With r²SCAN + Boltzmann transport with a constant mean free path, we obtain for rhombohedral magnesium nickel silicide Mg2Ni3Si [R-3m] (r2SCAN structure) (remark: this method missed its lab check; so anisotropic that a polycrystal's value can lie far from the mean) an apparent charge-carrier density from the modulus of the mean Hall constant at 295 K of 1.55 ×10²² cm⁻³ and a Hall-effect mobility at 295 K per nm of carrier mean free path of 2.48 cm²/Vs.
With r2SCAN, we obtain for a nearest-neighbor Al_Hf–N_O pair in m-HfO2 (charge +2, on the O site with 3 Hf at 2.04 to 2.14 Å, atom: N with 2 O at 1.43 to 1.47 Å, 1 Al at 1.89 Å and 1 Hf at 2.43 Å, part of the defect) a ground-state q_Bader(N) of -0.33 e.
With ωB97M-V//ωB97X-D3(BJ), we obtain for the gas-phase dissociative ionization e⁻ + Hhfac → CF3C(O)CHC(CF2)OH + F⁺ + 2 e⁻ (parent molecule: hexafluoroacetylacetone (enol)) a thermodynamic energy threshold E_thr at 0 K of 22.25 eV.
Calculations on N on O's site in a stack of monoclinic HfO2(010) between Mo(110) electrodes (1.4 Å from the electrode's outer plane at interface 1, at a site bonded to 2 Hf + 2 Mo, 9.4×10¹³ per cm²) with HSE06 (remark: one site in one model) yield a defect-induced gain in Bader electrons of the electrode of -0.26 and a Bader charge of the N atom of -1.63 e.